Compound & System & Method & Remark & Segregation energy from a substitutional site in bulk CoSi2 (negative if bound) (most stable site) [eV] \\
\hline
Ru replacing Si at the Σ9 (221) symmetric tilt grain boundary about [1$\bar{1}$0] in fluorite-type CoSi$_2$ & 1.27 nm² per solute atom & DFT-PBEsol & not checked against measurements; the solute relaxes over 1 Å off that site & -1.41 \\